We ran r2SCAN on trigonal MnPbTeO₆ in P312 (remark: not the ground state) and found that its formation energy is -1.57 eV/atom.
We ran PBEsol on orthorhombic La₂CoO₄ in Cmce (spins ferromagnetic) and found that its computed band gap is 0.00 eV.
We ran r2SCAN+D3(BJ) on CH3F2NOS in P-1 (+2% biaxial strain in the (100) plane) and found that its volume is 11.4 Å³/atom.
We ran r2SCAN on W2Mo2NbCrC6 in Cm (-1.2% biaxial strain in the (001) plane) and found that its volume is 10.1 Å³/atom.
When tetragonal CuTi₄Al₅ in P4/mmm (+1.5% shear strain between [001] and [110]) is calculated with LDA, the density of states within about 0.2 eV of the Fermi level is 0.730 states/eV per atom, the energy relative to the unstrained cell is 1.275 meV/atom and the shear stress is 1.852 GPa.
We ran PBEsol on orthorhombic TiNbCr₂N₄ in Pmm2 (at 4.5 GPa) and found that its reflectance at 589 nm is 56.72 %, its refractive index at 589 nm is 2.624, its extinction coefficient at 589 nm is 3.334, its refractive index at 193 nm is 2.435 and its extinction coefficient at 193 nm is 1.902.
We ran r2SCAN on cubic FeCu₇ in Fm3̄m and found that its density of states within about 0.2 eV of the Fermi level is 0.823 states/eV per atom, its spin polarisation near the Fermi level is -64.09 % and its largest spin moment on one atom is 2.936 μB.
We ran PBEsol on monoclinic RuCo₂Ni in Cm (+4.5% biaxial strain in the (010) plane) and found that its density of states within about 0.2 eV of the Fermi level is 1.440 states/eV per atom, its mean Fermi velocity is 2.475 10⁵ m/s, its spin polarisation near the Fermi level is -25.23 %, its largest spin moment on one atom is 1.626 μB and its mean in-plane stress, positive in tension is 16.77 GPa.
We ran DD-PBE0 on trigonal KCdCrBr₆ in P312 (+0.5% biaxial strain in the (0001) plane) and found that its computed band gap is 4.12 eV.
When rhombohedral MgZn₆S₆Se in R3m (at 0.5 GPa) is calculated with HSE06, the lattice constant a is 3.876 Å, the lattice constant c is 66.60 Å, the density is 3.954 g/cm³, the mean distance to the nearest neighbour is 2.357 Å, the shortest distance from Mg to its first shell of neighbours is 2.401 Å and the longest distance from Mg to its first shell of neighbours is 2.449 Å.
When triclinic ordered MgAs₀.₅P₃.₅ in P1 (-2% uniaxial strain along [001]) is calculated with vdW-DF3-opt1, the computed smallest direct gap is 0.540 eV.
We ran PBEsol on Fe5Pt3 in P4/mmm and found that its formation energy is -0.11 eV/atom.
We ran TM on orthorhombic CoGaAl₂ in Cmcm (remark: doubtful: it includes the strain energy of another functional's geometry) and found that its formation energy is -0.31 eV/atom.
When monoclinic LuTaSe₄ in P2/c is calculated with r2SCAN, the mean distance from the Se site to its first shell of neighbours is 2.527 Å.
We ran PBE+U on orthorhombic KAgCrO₃ in Cmcm and found that its formation energy is -1.50 eV/atom.
When orthorhombic MgHgZnSe₃ in Imm2 is calculated with PBEsol, the hole mass (harmonic mean over directions) is 0.197 m_e.